At the HSE06 level, the (010) surface of SrN6 (Fddd) (5.7 Å film) shows a calculated band-gap energy of 5.2 eV.
At the PBEsol level, Nb on the Pt site (NbPt) (site 2 of 2) in a sheet of HfPt3Se8 (1/9 substitution) shows a work function Φ of 4.8 eV.
According to HSEsol, orthorhombic CaO3Ti (Pnma) has a calculated band-gap energy of 3.8 eV. As measured, CaO3Ti (Pnma) has a band gap of 3.49 eV.
According to HSE06, the (110) face of N5Nb4 (I4/m) (14.5 Å thick) has a work function Φ of 3.4 eV.
According to rVV10, Pt2ScSi (Cmcm) has a density of states N(E) averaged over approximately E_F ± 0.4 eV of 0.310 states/eV per atom.
At the r2SCAN level, Ga8N2AsP3Sb2 (C2) shows a conduction-band effective mass of 0.09 m0.
At the HSE12s+SOC level, the (110) surface of V2MoPd (P4/mmm) (4.3 Å film) shows a density of states N(E) averaged over approximately E_F ± 0.2 eV of 0.550 states/eV per atom.
At the r2SCAN level, the (110) face of AgAuHf (P4/mmm) (5.0 Å thick) shows a work function Φ of 4.4 eV.
At the PET-MAD-S 1.6+D3(BJ) (machine-learned potential) level, the (11-20) face of Cd3HgS2Se2 (R3m) (6.3 Å thick) shows a surface energy of 0.5 J/m2.
At the r2SCAN level, the (001) face of Ge2LaNi (Pnma) (10.5 Å thick) shows a surface energy of 1.2 J/m2.
According to LDA, Ba2InZn (I4/mmm) has a calculated band-gap energy of 0.0 eV.
At the r2SCAN level, the (001) surface of BiAlO3 (Pcca) (14.7 Å film) shows an electron affinity χ of 3.6 eV.
At the r2SCAN level, Al6Cu3Sr2 (P-62m) shows a mean atomic volume of 20 A^3/atom.
According to PBEsol, C2SnTi6Tl (Fm-3m) has a B_0 of 161 GPa.
According to SevenNet-0 (machine-learned potential), TaW2Mo2Si10 (I4/mmm) has an elastic constant C44 of 55.69 GPa and a Hill-averaged Poisson ratio of 0.356.
At the r2SCAN+D3(BJ)-ATM level, neutral antisite Mg on the Ge sublattice (MgGe) in Al2GeMgN4 (Pm) (periodic cell with 32 atoms) shows a total spin magnetic moment of the cell of 2 Bohr magnetons and a highest spin moment of any atom of 0.731 Bohr magnetons.
At the r2SCAN level, the (100) surface of Y2SiS (I41/amd) (11.2 Å film) shows a surface energy of 0.8 J/m2.
At the HSE06 level, the (11-20) face of C2S2Ti3Zr (P3m1) (6.5 Å thick) (remark: doubtful: it includes the strain energy of another functional's geometry) shows a surface energy of 2.4 J/m2.
At the HSE06 level, BiN2Sc4Sn (P-6m2) shows a density of states N(E) averaged over approximately E_F ± 0.2 eV of 0.385 states/eV per atom.
At the PET-OMAD-S (machine-learned potential) level, the (100) face of Au2BiSn (Pmmn) (4.4 Å thick) (remark: doubtful) shows a surface energy of 0.6 J/m2.
According to HSE06, the (11-20) face of BaIrO6Pd (P312) (10.5 Å thick) (remark: doubtful) has a calculated band-gap energy of 0.9 eV.
At the r2SCAN-L level, Tl substituting for Pb (site 2 of 2) in Pb3CdTe4 (Cmmm) (1 in 12) shows a calculated E_gap (HOMO-LUMO) of 0.000 eV.
At the HSE06 level, the (001) face of Br4Cl2HfIn2 (C2/m) (17.9 Å thick) shows an electron affinity χ of 3.2 eV.
According to PET-MAD-S 1.6 (machine-learned potential), Ag3Bi8CuPt4 (P-3m1) has a formation enthalpy of -0.1 eV/atom.
At the r2SCAN level, ordered Ba0.5Sr0.25Ca0.25 (Cm) shows a density of states N(E) averaged over approximately E_F ± 0.4 eV of 1.379 states/eV per atom.
At the r2SCAN level, the (101) face of Co2CuPt3 (P4/mmm) (10.4 Å thick) shows a density of states N(E) averaged over approximately E_F ± 0.2 eV of 0.715 states/eV per atom, an electron spin polarization in an energy window around E_F of -51.63 % and a highest spin moment of any atom of 2.178 Bohr magnetons.
At the PET-OMat-S (machine-learned potential) level, the (110) face of orthorhombic PdSi (5.8 Å thick) shows a surface energy of 1.2 J/m2.
According to HSE06, a neutral Nb-site vacancy (VNb) (site 1 of 4) in CN2Nb2Ta (P3m1) (48-atom supercell, referenced to the pure elements) (remark: doubtful: it includes the strain energy of another functional's geometry) has a defect formation energy of 4.2 eV.
According to HSE06, the (110) face of Ag2PdY3 (P4/mmm) (10.0 Å thick) has a calculated band-gap energy of 0.0 eV.
According to r2SCAN, a neutral B-site vacancy (VB) (4-fold site) in B6ClK3O10 (R3m) (periodic cell with 60 atoms) has a calculated widest DOS gap near the Fermi level E_F of 4.597 eV and a calculated E_gap (HOMO-LUMO) of 0.713 eV.
At the LDA level, a neutral K-site vacancy (VK) in As2KPb2Rb (P3m1) (24-atom supercell, referenced to the pure elements) (remark: doubtful: it includes the strain energy of another functional's geometry) shows a defect formation energy of 2.2 eV.
According to PBEsol, HfN4Nb2Zr (P3m1) has a density of states N(E) averaged over approximately E_F ± 0.4 eV of 0.291 states/eV per atom.